DFT results

compound; space group; method; remark; longitudinal wave velocity of the polycrystalline aggregate [km/s]; aggregate shear-wave velocity VS [km/s]; Debye temperature from elastic constants [K]
cubic Ni₂SnO₄ (nickel tin oxide); #227; rigid-ion Morse (force field); not the ground state; 6.047; 2.845; 424.5
NbTaMo4; Cmmm; DFT-PBEsol; -; 5.940; 3.120; 412.2
L12 Pd₃Sn; -; DFT-PBEsol; -; 4.824; 2.416; 322.2
cubic TiV₂Mo intermetallic; #225; PET-OMAD-S (machine-learned potential); -; 5.229; 1.776; 248.5
orthorhombic V₃Pd₆Zn₂Cd intermetallic; #65; DFT-PBEsol; -; 5.337; 2.797; 385.1
orthorhombic AlB₂GaSb₄; #25; SevenNet-l3i5 (machine-learned potential); -; 4.035; 2.057; 238.8
orthorhombic Mn₂PtB₂ (manganese platinum boride); #65; DFT-PBEsol; doubtful: it relaxed to a cell whose proportions differ from the given one's by over 8%; 5.870; 2.973; 466.2
HfTiNiW3; R3m; DFT-HSE06; -; 4.728; 2.255; 296.9
orthorhombic AsLa₃P₄Sc₂; #71; DFT-PBEsol; -; 5.346; 3.055; 351.8
monoclinic AcLi₄Na₂P₄Sc; #12; HSEsol; -; 5.518; 3.451; 432.8
cubic Ca₆Sn₂O (calcium tin oxide); #225; DFT-PBEsol; -; 5.138; 3.254; 361.0
monoclinic BaSr₂Zn₃O₆ (barium strontium zinc oxide); #5; HISS; -; 5.323; 2.635; 352.9